DFT results

formula, space group, system, theory, remark, ω_max(Γ) [cm^-1]
Ta₅V, "P4/mmm, no. 123", -1.5% uniaxial strain along [110], HSE, without LO-TO splitting, 222
Ga₆AsSb₅, "P3m1, no. 156", -, GGA-PBEsol, without LO-TO splitting, 247